At the mBEEF level, a substitutional arsenic impurity at the silicon site (AsSi) (site 3 of 3) in Ti13Si3 (space group #25) (1 out of 6) shows a density of states within about 0.4 eV of the Fermi level of 1.054 states/eV per atom.